Calculated properties

With PBEsol on r2SCAN geometries, we obtain for Ge interstitial in a-TiO₂ (ground-state site in each structural model, averaged over models) (remark: not checked against measurements; a learned potential made the glass; a charge between them is left out, as it didn't stay on the guest) a trap level E_t − E_v (+4/+2) of 2.06 eV.

Calculations on an oxygen interstitial in tetragonal ordered AlSb₀.₅As₀.₅ (space group #115) (alloy with an ordered atomic arrangement) with G0W0 from r2SCAN + r2SCAN+rVV10 relaxation energies (remark: a lower state may be missing; spin-orbit coupling matters here, and is left out; not converged with the cell's size; not checked against measurements) yield a trap level E_t − E_v (-1/-2) of 0.95 eV.

In the lab, GaP (F-43m) shows a defect level above the valence band of 1.57 eV (for Ni, second acceptor level, Ni2+/Ni+, Ga site, optical) and a defect level below the conduction band of 0.82 eV (for Ni, second acceptor, substitutional, DLTS and transient capacitance). With r2SCAN, we obtain for Ni on Ga's site in zinc-blende GaP (space group F-43m) (net spin 2 μB at charge -1 and 1 μB at charge -2) (remark: this method missed its lab check) a trap level E_t − E_v (-1/-2) of 1.32 eV and a trap depth E_c − E_t (-1/-2) of 0.52 eV.

With r2SCAN, we obtain for a tellurium vacancy in zincblende zinc telluride (lowest-energy structure taken separately for each charge) (remark: not checked against measurements) a trap level E_t − E_v (+2/0) of 0.77 eV, a dε(+2/0)/dP, referenced to the VBM of -140 meV/GPa and a pressure coefficient of E_C − ε(+2/0) of 241 meV/GPa.

With DD-RSH-CAM, we obtain for interstitial N in cubic La2O3 (space group Ia-3) (remark: a lower state may be missing; r2SCAN misplaces the host's 4f levels; the host's gap may be too wide; this method missed its lab check) a trap level E_t − E_v (-1/-3) of 4.16 eV and a trap depth E_c − E_t (-1/-3) of 2.06 eV.

Calculations on strontium on the gallium site in gallium antimonide-I with DD-RSH-CAM (remark: an unsure finite-size correction; not converged with the cell's size; spin-orbit coupling matters here, and is left out; a charge may not be stable; this method missed its lab check) yield a trap level E_t − E_v (+1/0) of 0.14 eV and a trap depth E_c − E_t (+1/0) of 0.87 eV.

With HSE06, we obtain for a complex of yttrium on the aluminum site and hafnium on the aluminum site in w-aluminum nitride (lowest-energy structure taken separately for each charge) (remark: its two charges lie on unlike sites or axes; not checked against measurements) a trap level E_t − E_v (+1/0) of 4.53 eV, a dε(+1/0)/dP, referenced to the VBM of 13 meV/GPa and a pressure coefficient of E_C − ε(+1/0) of 31 meV/GPa.

Calculations on 2% biaxially tensile-strained free-standing ML 2H-WS₂ containing one F_S defect with rev-vdW-DF2 (remark: such values missed their lab check) yield a trap level E_t − E_v (+1/0) of 0.69 eV, a trap depth E_c − E_t (+1/0) of 0.76 eV, a defect level ε(+1/0) with respect to the vacuum level of -5.17 eV, a trap level E_t − E_v (0/-1) of 1.66 eV, a trap depth E_c − E_t (0/-1) of -0.21 eV and a defect level ε(0/-1) with respect to the vacuum level of -4.20 eV.